Simulation summary

[r²SCAN] rhombohedral Ti₆BiN (R3̄m, No. 166): formation energy = -0.6 eV per atom
[r2SCAN+U] monoclinic LiFeAs₂O₇ (C2, No. 5): mean Bader charge (Li) = 0.92 e, mean Bader charge (Fe) = 2.04 e, mean Bader charge (As) = 2.88 e, mean Bader charge (O) = -1.25 e
[r²SCAN] rhombohedral Y₃Mg₈ (R3̄m, No. 166): colour CIELAB (L*) = 81, colour CIELAB (a*) = 0.00, colour CIELAB (b*) = 2, colour CIELAB (C*) = 2
[r2SCAN+rVV10] K3SrIn3I8 (R-3m): electrons per atom (filled shells, K 3p) = 6.0, band centre from the valence band top (filled shells, K 3p) = -13.39 eV, electrons per atom (filled shells, In 5s) = 2.0, band centre from the valence band top (filled shells, In 5s) = -2.53 eV, electrons per atom (filled shells, In 5p) = 0.9, electrons per atom (filled shells, I 5p) = 5.5
[r2SCAN+U] monoclinic PbCo₂(HPO₃)₃ (Cm, No. 8): elastic constant (C11) = 195 GPa, elastic constant (C12) = 80.0 GPa, elastic constant (C13) = 43.2 GPa, elastic constant (C22) = 196 GPa, elastic constant (C23) = 41.6 GPa, elastic constant (C33) = 79.4 GPa
[r²SCAN] TmMn12 (I-4m2): states at the Fermi level = 0.34 per eV per atom
[r2SCAN+rVV10] triclinic C₁₃H₁₂Br₂N₄OPb (P1̄, No. 2): electrons per atom (filled shells, Pb 6s) = 2.0, band centre from the valence band top (filled shells, Pb 6s) = -5.83 eV, electrons per atom (filled shells, Pb 6p) = 1.1, band centre from the valence band top (filled shells, Pb 6p) = -2.43 eV, electrons per atom (filled shells, C 2p) = 2.7, band centre from the valence band top (filled shells, C 2p) = -5.44 eV
[r2SCAN+rVV10 shifted to the HSE06 gap] monoclinic C₈H₁₃ClN₂O₄Pd (P2₁/m, No. 11): refractive index at long wavelengths = 1.66, electronic permittivity = 2.74, refractive index at 589 nm = 1.68, birefringence at long wavelengths = 0.176, birefringence at 589 nm = 0.192, Abbe number = 40
[r²SCAN] hexagonal Nb₉PdAs₇ (P6̄, No. 174): unscreened plasma energy of free electrons = 1.53 eV, least unscreened plasma energy over polarisations = 1.16 eV, lowest plasmon = 20.66 eV, sunlight absorbed by an opaque piece = 44 %, daylight through a 10 nm film = 24 %, width of hyperbolic range = 0.00 eV
[r²SCAN] hexagonal CaMoB₄ (P6/mmm, No. 191): mean Bader charge (Ca) = 1.19 e, mean Bader charge (Mo) = 1.14 e, mean Bader charge (B) = -0.58 e
[r2SCAN+rVV10] tetragonal BaAl₂Te₄ (P4/nbm, No. 125): field gradient Vzz (Ba) = 4.12 ×10²¹ V/m², field gradient's asymmetry (Ba) = 0.00, quadrupole coupling size (Ba) = 23.5 MHz, highest NQR line (Ba) = 11.8 MHz, field gradient Vzz (Te) = -25.0 ×10²¹ V/m², field gradient's asymmetry (Te) = 0.41
[r²SCAN] orthorhombic Sr₂Cu₃Zn (Fmmm, No. 69): interband ε2 (0.5 eV) = 48, interband ε2 (0.75 eV) = 23, interband ε2 (1 eV) = 12, interband ε2 (1.25 eV) = 12, interband ε2 (1.5 eV) = 20, interband ε2 (2 eV) = 9.8
[r²SCAN] Ag2ZrS3 (Cc): elastic constant (C46) = -10.0 GPa
[r²SCAN] monoclinic TaNiP (P2₁/m, No. 11): mean Bader basin volume (Ta) = 13.0 Å³, mean Bader basin volume (Ni) = 10.5 Å³, mean Bader basin volume (P) = 14.8 Å³
[r²SCAN] PrCuAl3 (I4mm): nearest neighbours (Cu–Al) = 2.40 Å, nearest neighbours (Pr–Al) = 3.16 Å
[r²SCAN] Mg3RhZn (Pmmn): nearest neighbours (Rh–Zn) = 2.49 Å, nearest neighbours (Mg–Rh) = 2.60 Å
[HSE06] Tl3PmSm2S6 (C2/m) (remark: 4f levels left out): calculated least direct gap = 2.71 eV, calculated band gap with spin-orbit coupling = 2.17 eV, calculated least direct gap with spin-orbit coupling = 2.53 eV
[r²SCAN] tetragonal Sr₂RuPt₃Ge₄ (P4̄m2, No. 115), Mössbauer hyperfine parameters of 99Ru: isomer shift against Ru metal (Ru) = -0.55 mm/s, quadrupole coupling (Ru) = -0.15 mm/s, field gradient Vzz (Ru) = -1.96 ×10²¹ V/m², field gradient's asymmetry (Ru) = 0.00
[r²SCAN] tetragonal Na₂Li(NH₂)₃ (P4₂/m, No. 84): gap slope with pressure = 136 meV/GPa, calculated gap slope with log volume = -3.84 eV, calculated least direct gap slope with log volume = -3.66 eV, hydrostatic bulk modulus = 28.3 GPa
[r2SCAN+rVV10] triclinic C₁₅H₁₁BrN₂O (P1̄, No. 2): volume = 10 Å³ per atom
[r²SCAN] rhombohedral Cu₃Si₂ (R3̄m, No. 166): volume = 12 Å³ per atom
[r²SCAN] tetragonal Fe₃Co₂ (I4/mmm, No. 139): field gradient Vzz (Co) = 0.01 ×10²¹ V/m²
[HSE06] trigonal Ba₂Mn₂AlF₁₁ (P3₂, No. 145): sizes of the largest moments within atomic spheres (Mn) = 4.18 μB
[r²SCAN] orthorhombic GdFe₆Ga₆ (Immm, No. 71): bulk modulus = 125 GPa
[r²SCAN] Eu2Pt4AlSi3 (P-4m2): sizes of spin moments (with spin-orbit coupling, Eu) = 6.67 μB
[r2SCAN+rVV10] monoclinic C₁₂H₁₀N₄ (P2₁/c, No. 14): gap slope with pressure = -56.2 meV/GPa, calculated gap slope with log volume = 0.67 eV, calculated least direct gap slope with log volume = 0.67 eV, hydrostatic bulk modulus = 11.9 GPa
[r²SCAN] tetragonal PdAuZn₂ (P4/mmm, No. 123): states at the Fermi level per eV per atom of its element (Pd 4d) = 0.24, states at the Fermi level per eV per atom of its element (Au 5d) = 0.087, states at the Fermi level per eV per atom of its element (Zn 3d) = 0.006
[r²SCAN] orthorhombic Zr₃PN₆ (Cmc2₁, No. 36): absorption of a small sphere in water (400 to 700 nm) = 5.5 μm²/μm³, absorption of a small sphere in water (700 to 1350 nm) = 9.5 μm²/μm³
[HSE06] Li3MnTi2S6 (C2/m): calculated band gap = 1.1 eV
[r²SCAN] HfFeB4 (Pbam): states at the Fermi level per eV per atom of its element (Hf 5d) = 0.23, states at the Fermi level per eV per atom of its element (Fe 3d) = 0.87, states at the Fermi level per eV per atom of its element (B 2p) = 0.083
[r²SCAN] orthorhombic Y₂AgGe (Amm2, No. 38): elastic constant (C44) = 34.2 GPa, elastic constant (C55) = 55.2 GPa, elastic constant (C66) = 62.2 GPa
[r²SCAN] orthorhombic Fe₃Co₅ (Cmmm, No. 65): mean Bader charge (Fe) = 0.26 e, mean Bader charge (Co) = -0.16 e